First-principles data

SiGe (P-4m2), +1.5% biaxial strain in the (100) plane, other dimensions held | HSE | computed smallest direct gap: 1.135 eV | median optical transition energy: 4.494 eV | energy difference ΔE with respect to the unstrained lattice: 5.954 meV atom⁻¹ | average in-plane normal stress (+ tensile, − compressive): 3.061 GPa
orthorhombic molybdenum(VI) fluoride, under uniaxial strain of +0.75% in the [001] direction | M05-2X | computed smallest direct gap: 9.641 eV